First-principles data

We ran HSE12s on Fe8Co3Ni in C2/m (remark: doubtful: the cell and its end members may not have kept one structure) and found that its mixing energy relative to Fe2Co and Fe2Ni in the I4/mmm structure is -11.00 meV/atom.